Calculated properties

Task: estimate the r2SCAN+U+rVV10 result for ScWO4 (P2/c).
Answer: largest atomic moment 0.40 μB, magnetisation 0.00 T and lead of parallel spins over the best other order -11.2 meV per magnetic atom

Task: estimate the r²SCAN result for K2AuHg (P2_1/m).
Answer: density 5.62 g/cm³, energy above competing phases -12 meV/atom, cohesive energy 1.72 eV/atom and states at Fermi level 0.41 per eV per atom

Q: What does r²SCAN give for antiperovskite La3InN (Pm-3m)?
A: The density is 6.67 g/cm³, the energy above competing phases is -76 meV/atom, the cohesive energy is 4.83 eV/atom and the states at Fermi level is 0.44 per eV per atom.
Experiment gives La3InN (Pm-3m) a density of 6.821 g/cm³ (cubic, calculated from X-ray lattice parameter).

Task: estimate the r²SCAN result for Mg3Pt4Al (P4/mmm).
Answer: formation energy -1.0 eV/atom